First-principles data

α-lithium orthoborate, B vacancy (V(B)); HSE06 (remark: further charges may be stable); (-1/-3) CTL above the VBM 3.82 eV; (-1/-3) CTL below the CBM 3.45 eV
UO3 in Pm-3m, O vacancy; r2SCAN with HSE06 band edges (remark: further charges may be stable; The perfect crystal gains by a distortion that a defect or a carrier set off in another calculation, so it is probably unstable at 0 K, and these numbers are for the undistorted form); ZPL (h⁺ capture at q = +1) 1.89 eV; Franck-Condon shift d_FC for capture of a hole by a center of charge +1 0.57 eV; avg. phonon energy (h⁺ capture at q = +1) 151 meV; classical hole capture barrier (q = +1) 0.78 eV; luminescence peak if a centre of charge +1 captures a hole radiatively 1.32 eV; PL FWHM (300 K, hole capture, initial charge +1) 0.69 eV
Ba3Ga10GeO20 in C2/m, (110) surface, ending in O over Ga and O, from the bulk band edges; HSE06; conduction band minimum below the vacuum level 3.18 eV
tetragonal Mn5SiB2 in No. 140, Nb at infinite dilution; r2SCAN (remark: it replaces Mn); ΔH_soln (at solute saturation) 0.69 eV; change in volume on solute incorporation 8.2 Å³ per solute atom; magnetic moment m of the solute -0.2 μB
La2MgTiO6 in P21/c, O vacancy, site 4e at 0.33 0.22 0.04, in the growth that favours it most; r2SCAN with HSE06 band edges (remark: further charges may be stable); formation energy with the Fermi level at midgap -1.45 eV
Hg2GeO4 in Fddd, interstitial O; r2SCAN+rVV10 with HSE06 band edges (remark: further charges may be stable); (+2/+1) CTL above the VBM 0.36 eV; (+2/+1) CTL below the CBM 1.93 eV; (+1/0) CTL above the VBM 0.84 eV; (+1/0) CTL below the CBM 1.45 eV; (0/-2) CTL above the VBM 1.85 eV; (0/-2) CTL below the CBM 0.43 eV
YZr2F11 in Ibam, (100) surface, ending in F (out of ZrF) over 2 F, Zr (out of ZrF) and 2 F; r2SCAN; perpendicular relaxation of the outermost fluorine atoms away from the slab's central plane 0.33 angstrom
tetragonal Ba2Ag2CoO2Se2 in No. 139, (103) facet, outermost layer BaAg, subsurface OSe2, from the bulk band edges; r2SCAN; VBM depth below vacuum 3.71 eV
GaAl7N8 in Cm, interstitial N; HSE06; (-1/-3) CTL above the VBM 5.06 eV; (-1/-3) CTL below the CBM 0.17 eV
monoclinic Cu2MgSiTe3S in No. 8, Al-for-Mg substitution (Al(Mg)); r2SCAN+rVV10 with HSE06 band edges; (+1/0) CTL above the VBM 1.38 eV; (+1/0) CTL below the CBM 0.34 eV
hexagonal CrNb4S8 in No. 194, Si at infinite dilution; r2SCAN (remark: it replaces Cr); ΔH_soln (at solute saturation) 0.99 eV; change in volume on solute incorporation -1.0 Å³ per solute atom
triclinic C20H44Li2N4 in No. 2, N vacancy (V(N)), Wyckoff site 2i, x = 0.11, y = 0.59, z = 0.21; r2SCAN+rVV10 with HSE06 band edges (remark: further charges may be stable); ZPL (h⁺ capture at q = -1) 2.63 eV; Franck-Condon shift d_FC for capture of a hole by a center of charge -1 1.15 eV; luminescence peak if a centre of charge -1 captures a hole radiatively 1.48 eV; PL FWHM (300 K, hole capture, initial charge -1) 0.69 eV
trigonal BiScS2 in No. 156; r2SCAN+rVV10; V/N 23.7 A^3/atom
LaVO4 in P21/c, O vacancy, site 4e at 0.39 0.22 0.12, in the growth that favours it most; r2SCAN with HSE06 band edges (remark: further charges may be stable); formation energy with the Fermi level at midgap -0.57 eV
rhombohedral LAO, N-Hf pair (N(O)–Hf(Al)); HSE06 (remark: Hf_Al–N_O(+5) is lower with its parts further apart; Hf_Al–N_O(+5) may not be converged); E_b (Hf(Al)^• + N(O)^•••• → (Hf(Al)-N(O))^•••••, positive = bound) -0.89 eV
ordered ferroelectric HZO in No. 7, S diffusing interstitially, doubly positive; HSE06; migration energy along [1 0 0] 1.37 eV
tetragonal strontium magnesium tungstate (Sr2MgWO6) in No. 87, (001) facet, outermost layer Sr2O2, subsurface MgWO4, from the bulk band edges; r2SCAN; VBM depth below vacuum 4.77 eV
tetragonal VPd6In in No. 123, (001) facet, outermost layer 2 Pd, subsurface VPd; r2SCAN; electron work function 4.68 eV
C14 Laves phase TiFe2 in P63/mmc, (10-10) surface, ending in Ti2Fe over 2 Fe; r2SCAN; local moment on the iron atoms nearest the surface 3.04 μB; local moment on the titanium atoms nearest the surface 1.35 μB
HP2-silicon disulfide, (111) facet, outermost layer S, subsurface Si and 4 S, from the bulk band edges; HSE06; VBM depth below vacuum 7.40 eV
monoclinic C18H32CdN6O8 in No. 5, O vacancy (V(O)), 4c site (0.04, 0.62, 0.17); HSE06; (+2/+1) CTL above the VBM 0.47 eV; (+2/+1) CTL below the CBM 5.81 eV; (+1/0) CTL above the VBM 1.90 eV; (+1/0) CTL below the CBM 4.38 eV; (0/-1) CTL above the VBM 5.82 eV; (0/-1) CTL below the CBM 0.46 eV
hafnon (hafnium orthosilicate), H-vacancy pair (H(i)–V(O)); r2SCAN; E_b (V(O)^•• + H(i)^• → (V(O)-H(i))^•••, positive = bound) -0.14 eV; E_b (V(O)^× + H(i)′ → (V(O)-H(i))′, positive = bound) 0.46 eV; E_b (V(O)′ + H(i)′ → (V(O)-H(i))′′, positive = bound) 0.82 eV; E_b (V(O)′′ + H(i)′ → (V(O)-H(i))′′′, positive = bound) 0.63 eV
α-germanium monotelluride in No. 160; r2SCAN+rVV10; formation energy from the elements -0.04 eV atom⁻¹; vs experimental value: formation enthalpy = -33.5 kJ/mol
CdSi0.633Sn0.367P2 in No. 122, configurationally random alloy; r2SCAN+rVV10; E_mix 11.5 meV atom⁻¹; interaction parameter Ω 0.198 eV per shared site; theoretical density 4.35 g cm⁻³; deviation from Vegard's law, (V − V_Vegard)/V_Vegard -0.1 %
triclinic LiGeSe2 in No. 2, Cl-for-Se substitution (Cl(Se)), Wyckoff site 2i, x = 0.26, y = 0.66, z = 0.07; HSE06; (+1/-1) CTL above the VBM 1.37 eV; (+1/-1) CTL below the CBM 0.69 eV
Sc0.1In0.9TaO4 in No. 13, configurationally random alloy; r2SCAN; E_mix 1.0 meV atom⁻¹; interaction parameter Ω 0.066 eV per shared site; theoretical density 8.10 g cm⁻³; deviation from Vegard's law, (V − V_Vegard)/V_Vegard 0.0 %
trigonal zinc sulphide (ZnS) in No. 156, P-for-S substitution (P(S)), Wyckoff site 1a, (x, y, z) = (0, 0, 0.09), atomic chemical potentials minimizing the defect formation energy; r2SCAN with HSE06 band edges; formation energy at the VBM for charge state +1 1.13 eV; formation energy at the VBM for charge state 0 1.22 eV; formation energy at the VBM for charge state -1 2.30 eV
orthorhombic CaW2O6 in No. 31, (100) facet, outermost layer CaO2, subsurface 2 O; r2SCAN; electron work function 2.85 eV
monoclinic RbBSe3 in No. 14, N-for-Se substitution (N(Se)), crystallographic site 4e, x/a = 0.04, y/b = 0.69, z/c = 0.86; HSE06; (+1/0) CTL above the VBM 0.07 eV; (+1/0) CTL below the CBM 2.43 eV; (0/-1) CTL above the VBM 0.88 eV; (0/-1) CTL below the CBM 1.62 eV
rocksalt indium monotelluride, neutral Te vacancy (V(Te)), Te-rich; r2SCAN+rVV10; defect formation energy 1.45 eV
tetragonal CaCu2O4 in No. 88, Ca-on-Cu antisite (Ca(Cu)), chemical potential limit: equilibrium with host decomposition phases; r2SCAN with HSE06 band edges (remark: further charges may be stable); formation energy at the VBM for charge state -1 4.35 eV
rhombohedral Ba2Zr7O16 in No. 148, (10-11) facet, outermost layer Zr, subsurface O, from the bulk band edges; HSE06; VBM depth below vacuum 5.67 eV